Simulation summary

| compound | symmetry | theory | result |
|---|---|---|---|
| Pb<sub>3</sub>O<sub>2</sub>(TeO<sub>3</sub>) | Cmc2<sub>1</sub> | GGA-PBE | formation energy -1.09 eV/atom |
| Ca<sub>2</sub>FeO<sub>4</sub> | C2/m | r²SCAN+U | magnetic moment 0.00 μB/atom |